DFT results

compound & symmetry & system & functional & remark & result \\
\hline
reaction cod* + O* → cyclo[CCH2CH2CHCHCH2CH2CH]* + OH* on Ru(0001) & - & cod: 1,5-cyclooctadiene & harmonic transition-state theory on r2SCAN+rVV10//rev-vdW-DF2 & the same calculation in rev-vdW-DF2 missed its lab check on barriers & log10 of the forward rate constant in s⁻¹ (200 °C, per site at unit coverages) -0.1; log10 of the forward rate constant in s⁻¹ (300 °C, per site at unit coverages) 2.3; log10 of the forward rate constant in s⁻¹ (400 °C, per site at unit coverages) 4.0; log10 of the backward rate constant in s⁻¹ (300 °C, per site at unit coverages) 4.6 \\
amorphous InGaZnO₄ cooled from the melt at 3 K/ps & - & In atom (bonded to 5 O at 2.05 to 2.22 Å), pristine, quenched model 7 & r²SCAN & such values missed their lab check, which had only other elements; a learned potential made the glass & quadrupole coupling C_Q of ¹¹⁵In 105 MHz; field-gradient asymmetry η 0.49 \\
freestanding HfO₂ membrane with (112) faces and 8 cation layers, derived from the tetragonal P42/nmc polymorph & - & hkl in the 3.6 × 3.6 × 5.2 Å cell setting, 1 H₂O/36 Å² adsorbed on each face & r2SCAN on r2SCAN+rVV10 geometries & the same calculation in r2SCAN+rVV10 missed its lab check; it may have no barrier to the lower form; only metastable & surface energy (mean of both faces, relative to the crystal and free H2O at 0 K) 0.67 J/m2; energy change from the bare film (per H2O taken up, negative if favorable) -2.636 eV \\
CH₃CH(CH₃)OH* dissociation to CH₃C(CH₃)OH* + H* at the (110) surface of tungsten & - & - & rev-vdW-DF2 & this method missed its lab check & activation barrier from the adsorbed reactant 0.85 eV; energy of the transition state relative to the gas-phase reactant -0.19 eV \\
trigonal BaSi2 & P-3m1 & r2SCAN structure & LAK + Boltzmann transport with a constant mean free path & not checked against measurements & transverse orbital magnetoresistance Δρ/ρ (averaged over three axes, with field times mean free path at 100 T nm) 1.1 %; transverse orbital magnetoresistance Δρ/ρ (averaged over three axes, with field times mean free path at 1000 T nm) 45 %; longitudinal orbital magnetoresistance Δρ/ρ (averaged over three axes, with field times mean free path at 100 T nm) 0.62 %; longitudinal orbital magnetoresistance Δρ/ρ (averaged over three axes, with field times mean free path at 1000 T nm) 21 % \\
dissociation of adsorbed CH₃N(CH₂)CH₂ into adsorbed CH₃N(CH)CH₂ and H on the Al/Rh-terminated RhAl(110) surface & - & - & harmonic transition-state theory on RPBE//rev-vdW-DF2 & - & log10 of the forward rate constant in s⁻¹ (200 °C) 3.6; log10 of the forward rate constant in s⁻¹ (300 °C) 5.3; log10 of the forward rate constant in s⁻¹ (400 °C) 6.4; log10 of the backward rate constant in s⁻¹ (300 °C, per site at unit coverages) 2.0 \\
SiO₂ on Si₀.₇₅Ge₀.₂₅(001) strained to the silicon lattice & - & Si dangling bond (backed by two Si and one Ge, a centre of the Pb family) near the interface, 0.9 Å into the Si0.75Ge0.25 from interface 1, total charge 0, reaction: Si-Cl + H2O → Si-OH + HCl & r2SCAN+rVV10 & one path at one site in one model; not checked against measurements & forward barrier 0.67 eV; reverse barrier 0.18 eV; reaction energy (final less initial state) 0.49 eV \\
[Cu(HS)(H₂O)](aq) & - & linear, singlet; ligand, in any protonation state: sulfide & B3LYP-D4/C-PCM with no outer waters & - & highest harmonic wavenumber 3805 cm-1 \\